Within r2SCAN meta-GGA, Pd$_{6}$SnAs in P4/mmm is found to have an atomic volume of 15.6 Å3/atom.